DFT results

formula, space group, system, method, result
tetragonal AlFe₇, "I4/mmm, tetragonal", (001) in-plane biaxial strain of +1.2%, PBEsol+DMFT, calculated band gap 0.00 eV
monoclinic PdCo₃Fe, "P2₁/m, monoclinic", -, r²SCAN, total magnetic moment per atom 1.76 μB/atom